First-principles data

| Compound | Symmetry | Case | Functional | Remark | Result |
|---|---|---|---|---|---|
| Mo2AsS2 (0 1 0) | P21/m, no. 11 | 4.7 Å film | GGA-PBEsol | - | electronic density of states near the Fermi level (within about 0.2 eV) 0.587 states/eV per atom |
| MoSi2-type Au2Al | - | - | MVS | - | electronic density of states near the Fermi level (within about 0.2 eV) 0.237 states/eV per atom; ⟨v_F⟩ 11.87 10⁵ m/s |
| Co4Zn (1 0 0) | I4/m, no. 87 | 8.3 Å film | GGA-PBEsol | - | electronic density of states near the Fermi level (within about 0.2 eV) 1.100 states/eV per atom; spin polarization ratio near the Fermi energy -70.65 %; largest local spin magnetic moment μ_spin 1.879 μB |
| ZrAuGa | - | (11-20) film, about 9 Å thick | r²SCAN | - | electronic density of states near the Fermi level (within about 0.2 eV) 0.778 states/eV per atom |
| Ru5Pt2 | Immm, no. 71 | - | HSE | - | electronic density of states near the Fermi level (within about 0.2 eV) 0.802 states/eV per atom |
| SrGa2Si2 (11-20) | P-3m1, no. 164 | 8.4 Å film | DFT-LDA | - | electronic density of states near the Fermi level (within about 0.2 eV) 0.197 states/eV per atom |
| PtSi (platinum silicide) | I4/mcm, no. 140 | (1 0 1) face, 8.0 Å film | HSE | - | electronic density of states near the Fermi level (within about 0.2 eV) 0.353 states/eV per atom |
| PtZn3 (1 0 0) | I4/mmm, no. 139 | 9.5 Å film | r²SCAN | doubtful | electronic density of states near the Fermi level (within about 0.2 eV) 0.236 states/eV per atom |
| SrMgHfPt2 | I-4m2, no. 119 | - | DFT-LDA | - | electronic density of states near the Fermi level (within about 0.2 eV) 0.634 states/eV per atom |
| Mg5Bi | - | (10-10) film, about 8 Å thick ({11-20} on the underlying hexagonal axes), with In for the outermost Mg | GGA-PBEsol | doubtful | electronic density of states near the Fermi level (within about 0.2 eV) 0.384 states/eV per atom |
| ZrCuGa (11-20) | P-6m2, no. 187 | 10.4 Å film | HSE | - | electronic density of states near the Fermi level (within about 0.2 eV) 0.399 states/eV per atom |
| TaPt2 | I4/mmm | (110) surface, 11.9 Å film | GGA-PBEsol | - | electronic density of states near the Fermi level (within about 0.2 eV) 0.492 states/eV per atom |
| MgZr2Pt (1 1 0) | P4mm, no. 99 | 7.0 Å film | GGA-PBEsol | - | electronic density of states near the Fermi level (within about 0.2 eV) 0.958 states/eV per atom |
| oP10-chromium tetraboride (0 0 1) | - | 4.2 Å film | r2SCAN+rVV10 | - | electronic density of states near the Fermi level (within about 0.2 eV) 0.218 states/eV per atom; spin polarization ratio near the Fermi energy -16.64 %; largest local spin magnetic moment μ_spin 1.775 μB |
| Mn3Co (1 1 0) | Fm-3m, no. 225 | 7.9 Å film | r2SCAN+rVV10 | - | electronic density of states near the Fermi level (within about 0.2 eV) 0.578 states/eV per atom; spin polarization ratio near the Fermi energy -41.26 %; largest local spin magnetic moment μ_spin 3.969 μB |
| YNi2In (11-20) | R-3m, no. 166 | 4.4 Å film | HLE17 | - | electronic density of states near the Fermi level (within about 0.2 eV) 0.580 states/eV per atom |
| Au3Ag2In4 | P3m1 | (11-20) surface, 9.0 Å film | WC | doubtful | electronic density of states near the Fermi level (within about 0.2 eV) 0.432 states/eV per atom |
| Mg2PdSn2 (1 0 1) | I41/amd, no. 141 | 9.1 Å film | mBEEF | - | electronic density of states near the Fermi level (within about 0.2 eV) 0.205 states/eV per atom |
| MnCo2 | Cmcm, no. 63 | - | DFT-LDA | - | electronic density of states near the Fermi level (within about 0.2 eV) 1.200 states/eV per atom |
| TaVB4 | P6/mmm, no. 191 | - | r²SCAN | - | electronic density of states near the Fermi level (within about 0.2 eV) 0.374 states/eV per atom |
| LaCuAuGe2 (1 0 0) | I-4m2, no. 119 | 10.7 Å film | r²SCAN | - | electronic density of states near the Fermi level (within about 0.2 eV) 0.375 states/eV per atom |
| MoNiAs (10-10) | P-62m, no. 189 | 15.5 Å film | GGA-PBEsol | - | electronic density of states near the Fermi level (within about 0.2 eV) 0.742 states/eV per atom |
| O3-type sodium titanium disulfide (11-20) | - | 6.9 Å film | GGA-PBEsol | - | electronic density of states near the Fermi level (within about 0.2 eV) 0.559 states/eV per atom |
| Ag2Cu3 | R-3m, no. 166 | - | MS-PBEl | - | electronic density of states near the Fermi level (within about 0.2 eV) 0.289 states/eV per atom |
| BaPt4Al4 (0 0 1) | I4/m, no. 87 | 9.2 Å film | r2SCAN+SOC | doubtful | electronic density of states near the Fermi level (within about 0.2 eV) 0.521 states/eV per atom |
| Ca3YHf2As6 (0 1 0) | C2/m, no. 12 | 5.9 Å film | GGA-PBEsol | - | electronic density of states near the Fermi level (within about 0.2 eV) 0.584 states/eV per atom |
| Y2Ni2Sn | P4/mbm, no. 127 | - | MS-B86bl | - | electronic density of states near the Fermi level (within about 0.2 eV) 0.606 states/eV per atom |
| CsCuAs | C2/m, no. 12 | - | vdW-DF-cx | - | electronic density of states near the Fermi level (within about 0.2 eV) 0.676 states/eV per atom |
| RhPt | - | (10-11) film, about 9 Å thick ({533} on the underlying cubic axes), with Ag for the outermost Pt | OFR2 | - | electronic density of states near the Fermi level (within about 0.2 eV) 1.585 states/eV per atom |
| Pt2Te (0001) | P63/mmc, no. 194 | 8.7 Å film | r²SCAN | - | electronic density of states near the Fermi level (within about 0.2 eV) 0.465 states/eV per atom |
| Ta6Ru7 | R-3m | (10-11) surface, 13.1 Å film | GGA-PBEsol | - | electronic density of states near the Fermi level (within about 0.2 eV) 0.970 states/eV per atom |
| Sc3SiSe (1 0 0) | P21/m, no. 11 | 14.9 Å film | r2SCAN+rVV10 | - | electronic density of states near the Fermi level (within about 0.2 eV) 0.869 states/eV per atom |